* Si: silicon with 2 Cu and 1 H added, and 1 Si removed, in charge state +1, structure 18c901: PBEsol total energy change from the initial state -1.44 eV